| formula | symmetry | functional | ρ_calc [g/cm³] | formation energy ΔEcp relative to the most competing phases [meV atom⁻¹] | cohesion energy [eV atom⁻¹] | density of states at the Fermi level [per eV per atom] |
|---|---|---|---|---|---|---|
| orthorhombic Y3Ni | Pnma | DFT-r2SCAN | 5.06 | -10 | 4.46 | 0.95 |